With HSE06, we obtain for an added F atom (bonded to 1 Hf at 2.11 Å and 1 Zn at 2.17 Å with an angle of 129°; 0.5 Å into the amorphous InGaZn4O7 from the interface) at an O vacancy with added 2 F (charge 0; 1.3 Å into the amorphous InGaZn4O7 from the interface) in a stack of a-HfO2/a-InGaZn4O7 stack (remark: one small model of the interface) an IAO atomic charge of fluorine in the electronic ground state of -0.60 e.

Calculations on an O atom (bonded to 2 Ga; 3.35 Å from the defect) at an O vacancy with one H 4.3 Å away (charge +1; as H on metal; the missing O was bonded to 3 Ga and 1 Zn; the metals nearest to the vacant site are Ga at 2.1 Å, Zn at 2.2 Å, Ga at 2.4 Å, Ga at 2.5 Å and Ga at 3.1 Å) in amorphous InGaZnO4 of low density (5.53 g/cm³) with r2SCAN (remark: not checked against measurements; a learned potential made the glass; the structure isn't a minimum in HSE06; without the cell's charged background, about 0.2 eV higher per unit of positive charge; with the core hole its sign may differ) yield an initial-state O 1s core-level shift (CLS) from the mean O binding energy in the defect-free film of -0.58 eV and an initial-state O 1s core-level binding energy shift relative to the same atom in the defect-free structure of 0.15 eV.

Calculations on a complex of Sc replacing Hf and N replacing O in polar orthorhombic HfO2 (Pca2_1) (charge +1, at a 3-fold site of O, C1 symmetry) with RPBE at r2SCAN's lattice yield a N-O bond distance at the defect site of 1.411 Å.

With HSE06 ΔSCF on r2SCAN+rVV10 geometries, we obtain for a C atom (in C2H6, which has no bond to the surface; bonded to 3 H and C; one of 2 alike) of reacted InMe3 (split into CH3ClIn (with Cl from the slab, on Si) and C2H6 (with no bond to the surface)) on Cl-terminated Si0.5Ge0.5(100)-(2×1) (one Cl per dimer atom) (coverage 0.82 per nm²) (remark: not checked against measurements; one random arrangement of the alloy; other products may be lower) a C 1s BE shift relative to C coordinated to 3 H and one In in trimethylindium (TMI) vapor of 0.32 eV.

Calculations on rutile TiO2 with 1 In for Ti and 1 P for Ti in 16 formula units (lowest arrangement found, stress-free, space group Cm) with HSE06 on r2SCAN+rVV10 geometries (remark: not checked against measurements) yield a theoretical band-gap energy of 3.37 eV.

With HSE06, we obtain for Si on Ga's site next to a vacancy of Ga in zinc-blende GaP (F-43m) (charge -1, spin 1/2, about C1 symmetry, nucleus: Si with 4 P at 2.22 to 2.30 Å, part of the defect, 4.54 Å from the atom with the most spin) (remark: the isotropic part lacks core polarization) an A_iso(²⁹Si) of 2.17 MHz and an anisotropic ²⁹Si hyperfine constant b (A∥ = a + 2b) of -0.18 MHz.

With HSE06 ΔSCF on r2SCAN geometries, we obtain for an O atom (neighbours Ga at 1.96 Å (which has 4 O), Ga at 1.97 Å (4 O), In at 2.17 Å (4 O); 2.24 Å from the defect) at an O vacancy (charge +2; the missing O was bonded to 3 In and 1 Ga; nearest metals Ga at 2.0 Å, In at 2.3 Å, In at 2.7 Å, In at 2.8 Å and In at 3.1 Å) in amorphous InGaO_x (In/Ga = 3/1) (remark: not checked against measurements; a learned potential made the glass; without the cell's charged background, about 0.2 eV higher per unit of positive charge) an O 1s core-level shift (CLS) from the mean O binding energy in the pristine film of 1.10 eV.

Calculations on a C atom (in C6H17HfN2O; bonded to 2 H, N and C; one of 2 alike) of the adsorbed product of the step O-Hf(NEtMe)3* + H2O → O-Hf(NEtMe)2(OH)* + HNEtMe (earlier: Hf(NEtMe)4 binds at O-H and loses NEtMe as HNEtMe) on hydroxylated hexagonal La2O3(0001) with a surface OH concentration of 10.0 × 10¹⁴ cm⁻² (coverage 0.83 per nm²) with r2SCAN ΔSCF on r2SCAN+rVV10 geometries (remark: not checked against measurements; one of several forms of this termination; the surface is metastable, as it has a lower form; the product may have lower forms; a little less sure, as it converged slowly) yield a ΔBE(C 1s) vs. gas-phase TEMAHf (reference C bonded to 2 H, N and C) of -1.42 eV and a final-state (screening) contribution to the C 1s core-level shift relative to C bonded to 2 H, N and C in gaseous Hf(NEtMe)4 of -0.71 eV.